Calculated properties

crystal	space group	functional	modulus of elasticity in shear [GPa]	E [GPa]
TbScSe2 (terbium scandium selenide)	P-3m1, #164	DFT (r2SCAN)	48	120